First-principles data

LDA predicts that Mg1 S3 Y2 (P-3m1) has a density of states within about 0.2 eV of the Fermi level of 0.265 states/eV per atom.
r2SCAN predicts that Cd4HgS5 (R3m) (remark: without LO-TO splitting) has a top optical phonon of 294 cm-1.
PBEsol predicts that Ag1 Ba2 O6 Re1 (Fm-3m) (remark: doubtful) has a mean electronic relative permittivity of 6.318 and a long-wavelength refractive index (mean over directions) of 2.514.
r2SCAN predicts that As1 In4 N2 P1 (I-4) (-1.5% biaxial strain parallel to (001)) has a lowest optical phonon at the zone centre (negative if imaginary) of 71.74 cm⁻¹.